DFT results

Calculations on monoclinic FrFeBr₄ in P2₁/c with r2SCAN+U+rVV10 yield a nearest neighbours (Fe–Br) of 2.34 Å and a nearest neighbours (Fr–Br) of 3.73 Å.

With r2SCAN meta-GGA, we obtain for triclinic Rh₇Ir₄Pt in P1̄ a nearest neighbours (Rh–Rh) of 2.66 Å, a nearest neighbours (Rh–Ir) of 2.67 Å and a nearest neighbours (Rh–Pt) of 2.70 Å.

Calculations on tetragonal In₂GaBi in P4/mmm with r2SCAN+rVV10 yield a nearest neighbours (In–Ga) of 3.06 Å and a nearest neighbours (In–Bi) of 3.40 Å.

With r2SCAN meta-GGA, we obtain for tetragonal LaCu₂Al₂ in I4/mmm a nearest neighbours (Cu–Al) of 2.47 Å and a nearest neighbours (La–Cu) of 3.29 Å.

With r2SCAN+rVV10, we obtain for RbCaPS4 in P21/m a nearest neighbours (P–S) of 2.04 Å, a nearest neighbours (Ca–S) of 2.83 Å and a nearest neighbours (Rb–S) of 3.33 Å.

Calculations on tetragonal Y₂MnPt₃Si₄ in P4̄m2 with r2SCAN meta-GGA yield a nearest neighbours (Pt–Si) of 2.40 Å, a nearest neighbours (Mn–Si) of 2.50 Å and a nearest neighbours (Y–Si) of 3.09 Å.

With r2SCAN+U, we obtain for orthorhombic CuNiF₅ in Immm a nearest neighbours (Cu–F) of 1.80 Å and a nearest neighbours (Ni–F) of 1.89 Å.

Calculations on orthorhombic Y₃PtSe₂ in Fddd with r2SCAN meta-GGA yield a nearest neighbours (Y–Pt) of 2.80 Å and a nearest neighbours (Y–Se) of 2.91 Å.